According to GGA-PBEsol, the neutral tin vacancy (site 2 of 2) in orthorhombic Sn3GeO8 (Immm) (24-atom cell, from the pure elements) has a formation energy of 11.91 eV.

At the rVV10 level, a neutral sulfur-on-selenium antisite defect (site 4 of 4) in monoclinic MoWS2Se2 (Pm) (24-atom cell, from the pure elements) shows a formation energy of -0.59 eV.

At the GGA-PBEsol level, a neutral Al vacancy in Ti2MoAl (Fm-3m) (32-atom cell, from the pure elements) shows a formation energy of 3.00 eV.

According to WC, a neutral titanium-on-tantalum antisite defect in tetragonal Ta2TiN3 (I4/mmm) (30-atom cell, from the pure elements) (remark: doubtful: it includes the strain energy of another functional's geometry) has a formation energy of -2.02 eV.

At the GGA-PBEsol level, a neutral O interstitial in Ga6P5As (P3m1) (36-atom cell, from the pure elements) shows a formation energy of -1.24 eV.

According to PET-OMat-S (machine-learned potential), the neutral aluminum vacancy (site 2 of 3) in orthorhombic Al5GaAs6 (Pmm2) (24-atom cell, from the pure elements) has a formation energy of 3.81 eV.

At the DFT-LDA level, the neutral aluminum self-interstitial in trigonal AlInYN3 (P3m1) (24-atom cell, from the pure elements) (remark: doubtful: it includes the strain energy of another functional's geometry) shows a formation energy of 3.24 eV.

According to GGA-PBEsol, the neutral gallium vacancy (next to 6 La and 3 Mg) in trigonal GaLaMg (P31m) (27-atom cell, from the pure elements) has a formation energy of 2.31 eV.

According to DFT-LDA, the neutral aluminum vacancy (site 3 of 3) in rhombohedral Al2O3 (aluminum(III) oxide) (R-3) (40-atom cell, Al-rich) (remark: doubtful: it includes the strain energy of another functional's geometry) has a formation energy of 11.93 eV.

At the r²SCAN level, the neutral antimony vacancy (next to 4 Ga) in orthorhombic Ga3InSb4 (Amm2) (32-atom cell, from the pure elements) shows a formation energy of 3.42 eV.

According to GGA-PBEsol, the neutral nitrogen interstitial in tetragonal AgTi2 (I4/mmm) (under +2% of biaxial strain in the (001) plane, 27-atom cell, Ti-rich) has a formation energy of -2.74 eV.

According to GGA-PBEsol, the neutral hydrogen vacancy in cubic perovskite barium lithium hydride (40-atom cell, from the pure elements) has a formation energy of 1.28 eV.

At the PET-OMat-S (machine-learned potential) level, the neutral nitrogen vacancy in tetragonal B2NAs (P-4m2) (32-atom cell, from the pure elements) shows a formation energy of 3.21 eV.

According to PBE+D3(BJ), the neutral oxygen interstitial in trigonal Mo3WS6Se2 (P3m1) (36-atom cell, from the pure elements) (remark: doubtful: the cells may differ in a second way, such as a distortion that only some of them made, so their differences needn't come from the stated change) has a formation energy of -0.22 eV.

According to r2SCAN+D4, a neutral bromine-on-chlorine antisite defect (site 1 of 3) in monoclinic Na6Cl5Br (C2/m) (36-atom cell, from the pure elements) (remark: doubtful: it includes the strain energy of another functional's geometry) has a formation energy of 0.43 eV.

According to GGA-PBEsol, a neutral O vacancy (next to 1 Ge, 1 O, 1 Si and 1 Sn) in SnGeSi2O8 (Cmm2) (24-atom cell, from the pure elements) has a formation energy of 3.95 eV.